Computed values

Calculations on cubic ZrFe4Al (F-43m) (ion: Fe, by: vacancy, directions: 1) with a learned potential (on structures that it relaxed and DFT didn't) yield a migration barrier for Fe by vacancies along the easiest path, by a learned potential of 0.96 eV.